- Sc₂CaSi₂ (P4mm): r²SCAN calculated band gap 0.29 eV